Computed values

When Rb$_{2}$Se$_{4}$SiZn (space group I$\bar{4}$2m) is calculated with HSE06, the calculated E$_{gap}$ is 3.45 eV. When As$_{4}$B$_{4}$S$_{7}$ (space group P$\bar{1}$) is calculated with HSE06, the calculated lowest direct bandgap is 2.98 eV. We ran the study of doping limits (r2SCAN+rVV10, against HSE06's band edges) on O$_{3}$Rb$_{2}$Sn$_{2}$ (space group R$\bar{3}$m) and found that its p-type pinning level E$_{pin}$ − E$_{VBM}$ is -1.08 eV and its E$_{C}$ − E$_{F}$ at the n-type doping limit is -0.16 eV. When B$_{14}$Hf$_{2}$In$_{11}$O$_{42}$Tl (space group R$\bar{3}$) is calculated with r2SCAN, the compression modulus is 140 GPa. When Au$_{4}$N$_{8}$Ti$_{11}$ (0001) (space group R$\bar{3}$m) is calculated with r2SCAN, the surface formation energy is 0.99 J/m2. When AlVZn$_{2}$ (space group P4/mmm) is calculated with revTPSS, the total magnetic moment per atom is 0.00 μB/atom. When Gd8RuTa7O32 (space group C2) is calculated with r2SCAN, the compression modulus is 157 GPa. When AlFeRuV (112) (space group P4/nmm) (spin polarization neglected) is calculated with r2SCAN, the surface formation energy is 3.04 J/m2. When Si$_{3}$Zr$_{2}$ (001) (space group Pmmn) is calculated with PBEsol, the WF is 5.28 eV. When Co2TiSi (space group P63/mmc) is calculated with r2SCAN, the shear modulus G is 105 GPa and the Young's modulus E is 264 GPa. We ran a fit to the RPA's screening (on r2SCAN's bands) on F$_{12}$K$_{8}$MgNbO$_{3}$Tl$_{3}$ (space group I4mm) and found that its screening parameter μ is 1.29 Å⁻¹. We ran B3LYP on Ge$_{12}$O$_{47}$SSn$_{12}$ (space group Amm2) and found that its calculated E$_{gap}$ with SO coupling is 1.98 eV, its crystal density is 6.40 g/cm^3 and its decomposition energy ΔE$_{d}$ (compound minus competing phases) is 121 meV per atom. When As$_{2}$MnRbZn (space group Pnma) is calculated with r2SCAN, the shear modulus G is 25 GPa and the Young's modulus E is 63 GPa. We ran r2SCAN on Al$_{2}$NiSe (space group R$\bar{3}$m) and found that its compression modulus is 47 GPa. When EuS$_{2}$U (space group R$\bar{3}$m) is calculated with r2SCAN, the surface energy weighted by Wulff facet area fractions is 0.62 J/m2, the fraction of the Wulff shape covered by the predominant {hkl} family is 100 %, the degree of flatness of the equilibrium particle shape is 1, the elongation of the Wulff polyhedron is 1.04, the equilibrium morphology sphericity is 0.81 and the formation energy ΔE$_{f}$ for a 5 nm crystallite is -1.919 eV per atom. We ran r2SCAN on Cu$_{5}$Sn$_{4}$ (space group C2) and found that its compression modulus is 95 GPa. When crichtonite-type BaMn$_{3}$O$_{38}$Ti$_{18}$ is calculated with r2SCAN+U, the crystal density is 4.46 g/cm^3 and the decomposition energy ΔE$_{d}$ (compound minus competing phases) is -1 meV per atom. We ran r2SCAN+rVV10 on Ac$_{2}$Cl$_{2}$Si (space group P$\bar{3}$m1) and found that its crystal density is 5.85 g/cm^3, its decomposition energy ΔE$_{d}$ (compound minus competing phases) is -19 meV per atom and its cohesive energy per atom is 4.92 eV per atom. We ran r2SCAN on C$_{7}$Hf$_{4}$Sc$_{2}$Ta$_{2}$ (space group P$\bar{3}$m1) and found that its V/N is 13.0 A^3/atom. We ran r2SCAN+U on Ca2Cu6Pt7AuO24 (space group P-1) (remark: the magnetic order is undecided) and found that its energy by which FM order is favored over the best competing order is -7 meV per magnetic atom. We ran r2SCAN on Sr7LaFeNb15O48 (space group P1) (remark: the magnetic order is undecided) and found that its max. atomic moment is 3.10 μB, its saturation magnetic polarisation J$_{s}$ is 0.05 T and its energy by which FM order is favored over the best competing order is 0.0 meV per magnetic atom. We ran r2SCAN+U on NiGeTeO6 (space group P-31c) and found that its compression modulus is 160 GPa. We ran r2SCAN on Al$_{7}$Fe$_{35}$Ga$_{2}$Si$_{26}$ (space group R$\bar{3}$) and found that its compression modulus is 256 GPa. We ran HSE06 on HO$_{4}$PSr (space group P1) and found that its calculated E$_{gap}$ is 7.06 eV. We ran PBEsol on cubic Laves phase Al$_{2}$Y and found that its shear modulus G is 65 GPa and its Young's modulus E is 156 GPa. We ran r2SCAN on GaW$_{3}$ (space group Pmma) and found that its V/N is 15.4 A^3/atom. We ran r2SCAN on Ca$_{2}$HfN$_{4}$Zr (space group P2/m) and found that its crystal density is 6.42 g/cm^3, its decomposition energy ΔE$_{d}$ (compound minus competing phases) is 1 meV per atom and its cohesive energy per atom is 6.21 eV per atom. When Al$_{3}$C$_{3}$Dy (space group P6$_{3}$/mmc) is calculated with r2SCAN (remark: 4f moments left out), the total magnetic moment per atom is 0.00 μB/atom. We ran r2SCAN+rVV10 on the (311) surface of Zn2InCl5 (space group Fd-3m) and found that its surface formation energy is 0.25 J/m2. We ran HSE06 on F$_{27}$H$_{24}$Mg$_{8}$N$_{6}$RuTl$_{3}$ (space group R3) (spin polarization neglected) and found that its calculated E$_{gap}$ is 4.24 eV. We ran a learned potential, harmonic, on a structure that the potential relaxed and DFT didn't on Ag$_{5}$Hg$_{2}$In$_{5}$O$_{48}$S$_{12}$ (space group P2/m) and found that its lowest zone-center optical phonon frequency (MLIP, imaginary shown as negative) is 26 cm⁻¹, its maximum phonon frequency at Γ from a machine-learned interatomic potential (no NAC) is 1304 cm⁻¹, its lowest phonon frequency at cell-doubling wavevectors from a machine-learning potential (negative if imaginary) is 17 cm⁻¹, its largest imaginary phonon frequency from a machine-learning potential (given as negative, 0 if none) is 0 cm⁻¹, its phonon ω$_{max}$ (MLIP) is 1317 cm⁻¹ and its ⟨ω$_{ph}$⟩ (ML potential) is 481 cm⁻¹. We ran r2SCAN on cubic spinel CdCr$_{2}$O$_{4}$ and found that its calculated lowest direct bandgap is 2.35 eV.